PBEsol on r2SCAN geometries predicts that interstitial O (1.1 Å outside the electrode's outer plane; nearest its centre are O at 0.0 Å, Al at 1.9 Å and Mo at 2.1 Å) in a stack of Mo(110)/a-Al$_2$O$_3$/Mo(110) stack with 6.2 extra O atoms per nm² (remark: atoms' shifts narrowly missed their lab check; one small model of the interface; the stack has a lower, rebuilt form) has an initial-state O 1s core-level shift (CLS) in binding energy due to the defect for a single atom at 2.7 Å from its centre (lower in value of 2 inequivalent sites there) of -0.48 eV, a defect-induced O 1s core-level binding energy shift (initial-state approximation, single atom at 2.7 Å from the defect centre, higher-valued of 2 groups there) of -0.24 eV, a defect-induced initial-state ΔE$_B$(Mo 3d) for one atom at a distance of 3.0 Å from the defect center of 0.13 eV, a defect-induced initial-state ΔE$_B$(O 1s) for one atom at a distance of 3.1 Å from the defect center of -0.11 eV, a defect-induced initial-state ΔE$_B$(O 1s) for one atom at a distance of 3.4 Å from the defect center of 0.20 eV and a defect-induced initial-state ΔE$_B$(Mo 3d) for one atom at a distance of 3.4 Å from the defect center of 0.00 eV. r2SCAN on HSE06 geometries predicts that Ge replacing Ga complexed with C replacing O in beta-gallia in C2/m, no. 12 (charge 0, spin 1/2, on the Ga site with 4 O at a mean 1.84 Å and the O site with 3 Ga at a mean 1.87 Å, about C1 symmetry, nucleus: O with 1 Ge at 1.79 Å and 2 Ga at 1.98 to 2.03 Å, 2.97 Å from the atom with the most spin) has a N↑ − N↓ in the atom's Voronoi cell of 0.019 electrons. LAK on r2SCAN geometries gives a Zn atom (bonded to 4 O; 3.79 Å from the defect) at interstitial H (charge -1; as a hydroxyl; nearest metals Ga at 2.5 Å, In at 2.6 Å, In at 2.7 Å, Zn at 2.8 Å and In at 2.8 Å) in amorphous indium gallium zinc oxide with an atomic ratio of In:Ga:Zn = 3:1:1 (remark: such values missed their lab check; a learned potential made the glass; it may ionize in a larger cell; metals trap two of the electrons, and in HSE06 such forms are almost never as stable as charge +1) a C_Q (e²qQ/h) of ⁶⁷Zn of 31.5 MHz. HSE06 hybrid DFT predicts that a substitutional Ga dopant complexed with a substitutional Au dopant in diamond cubic silicon in Fd-3m, no. 227 (most favourable atomic arrangement for each defect charge) (remark: the spin is unsure) has a transition level ε(+/0) measured from the VBM of 0.21 eV, a pressure coefficient of ε(+1/0) − E$_V$ of 2 meV/GPa and a pressure coefficient of E$_C$ − ε(+1/0) of -20 meV/GPa. HSE06 hybrid DFT predicts that C on Si's site next to interstitial C in 4H-SiC in P63mc (in its lowest form at each charge) (remark: not checked against measurements) has a lowest principal elastic dipole moment at charge +1 and E$_F$ = E$_v$ (positive sign: defect expands the lattice) of -9.8 eV, an intermediate principal value of the force dipole tensor (elastic dipole, positive for dilation of the crystal) in the +1 charge state, E$_F$ at the valence band top of -8.4 eV and an elastic dipole tensor, max. principal value (q = +1, E$_F$ at VBM, > 0 for expansion) of 20.2 eV. LC-ωPBE-D3(BJ)/SMD//B3LYP-D4 gives H$_3$PO$_4$ attack on the Hf-O bond of the cluster Hf(OH)$_3$-OAl(OH)$_2$(H$_2$O) representing doped or mixed HfO$_2$, aqueous phase (3 additional explicit water molecules, 1 M etchant, pathway in which the metal first binds the incoming group) (remark: this method missed its lab check; the metal has fewer neighbors than in many solids, so may react far more easily than its film; the metal may hold too few waters; ωB97M-V's barriers on metals are below measured ones; forms with a further bridge, which can be much lower, were left out) a largest free energy barrier at 25 °C measured from the reactants or any preceding minimum of 41.3 kJ/mol and a decadic logarithm of the Eyring–Polanyi rate per bond in s⁻¹ at 25 °C with etchant at 1 mol dm⁻³ of 5.6. PBEsol on HSE06 geometries predicts that an O vacancy with 2 Al in place of 2 Hf beside it (charge 0; 1.3 Å into the monoclinic HfO2 from the interface; nearest its centre are O at 2.1 Å, Al at 2.2 Å and Al at 2.3 Å) in a stack of m-HfO$_2$(001)/a-SiO$_2$ heterostructure (remark: atoms' shifts narrowly missed their lab check; one small model of the interface) has a defect-induced initial-state ΔE$_B$(O 1s) for one atom at a distance of 3.7 Å from the defect center of -0.09 eV, a defect-induced initial-state ΔE$_B$(Si 2p) for one atom at a distance of 3.9 Å from the defect center of -0.02 eV, a defect-induced initial-state ΔE$_B$(O 1s) for one atom at a distance of 3.9 Å from the defect center of -0.06 eV, a defect-induced initial-state ΔE$_B$(O 1s) for one atom at a distance of 4.0 Å from the defect center of 0.21 eV, a defect-induced initial-state ΔE$_B$(Hf 4f) for one atom at a distance of 4.2 Å from the defect center of 0.05 eV and a defect-induced initial-state ΔE$_B$(Hf 4f) for one atom at a distance of 5.0 Å from the defect center of 0.05 eV. r2SCAN meta-GGA gives Y replacing Hf complexed with La replacing Hf in ordered Hf$_{0.5}$Zr$_{0.5}$O$_2$ in Pc, no. 7 (ordered alloy, lowest-energy configuration for each charge state) (remark: not checked against measurements) a relaxation volume ΔV$_{rel}$ of the 0 charge state of 20.5 Å³, a slope of the defect formation energy versus biaxial strain in the (001) plane (tensile positive) for charge state 0 of -338 meV/% and a formation energy change per unit tensile strain under [100] uniaxial stress, defect charge 0 of -129 meV/%. RPBE gives silicon diffusion along the [001]-tilt Σ13 (510) symmetric grain boundary in bcc W (remark: the same calculation in r2SCAN missed its lab check) a diffusion barrier of the Si_WV_W pair along [1-50] of 4.33 eV and an E$_m$(Si_i) along [001], interstitial or interstitialcy of 3.35 eV. LC-ωPBE-D3(BJ)/SMD//B3LYP-D4 with no outer waters predicts that [Ce(H$_2$O)$_8$]3+ + C$_6$H$_5$O$_3$- = [Ce(C$_6$H$_5$O$_3$)(H$_2$O)$_6$]2+ + 2 H$_2$O (aqueous) (ligand, in any protonation state: maltolate) (remark: the same calculation in ωB97M-V/SMD missed its lab check; the method's mean absolute error on like measurements is 10.4 log units) has a decadic logarithm of the complexation constant at 25 °C of 15.5. RPBE ΔSCF on r2SCAN+rVV10 geometries predicts that an O atom (in C4MoO4; bonded to C) of reacted Mo(CO)6 (split into C4MoO4 (on Ti), C (on Ti), O (on Ti) and CO (on Ti)) on bare Ti(0001) (coverage 0.84 per nm²) (remark: not checked against measurements; other products may be lower; a charge-transfer final state, so the main line may lie higher) has a core-level shift (CLS) of O 1s, after addition of the surface's pre-adsorption work function, with respect to O bound to C in the free hexacarbonylmolybdenum(0) molecule of -3.31 eV. r2SCAN+rVV10 gives a 4-atom Mn cluster on monolayer MoSe2 (lowest flat-lying form) a shortest Mn-Mn distance in the cluster of 2.71 Å, a shortest interatomic distance to Se in the surface of 2.58 Å, a net Bader charge of the cluster of 1.50 e, a μ$_{spin}$(cluster), Hirshfeld of 8.7 Bohr magnetons and an E$_{adh}$ (vs. isolated cluster at its as-adsorbed geometry, positive if bound) of 2.86 eV.